Simulation summary

formula; space group; system; method; principal ¹⁷O hyperfine value (smallest in size) [MHz]; principal ¹⁷O hyperfine value (middle in size) [MHz]; principal ¹⁷O hyperfine value (largest in size) [MHz]; core-polarization part of the isotropic ¹⁷O hyperfine coupling [MHz]
baddeleyite-type hafnium dioxide; -; Os substituting for Hf (Os_Hf), charge +3, spin 1/2, about C1 symmetry, nucleus: O with 1 Os at 2.16 Å, 3 Hf at 2.19 to 2.29 Å and 1 O at 2.47 Å, 2.16 Å from the atom with the most spin; hybrid DFT (HSE06); 0.67; 2.35; -9.40; 1.78
monoclinic zirconium oxide; P2_1/c; Tc substituting for Zr (Tc_Zr), charge +1, spin 1, about C1 symmetry, nucleus: O with 1 Tc at 1.97 Å and 2 Zr at 2.13 to 2.17 Å, 1.97 Å from the atom with the most spin; hybrid DFT (HSE06); -0.35; 8.82; -14.8; 6.28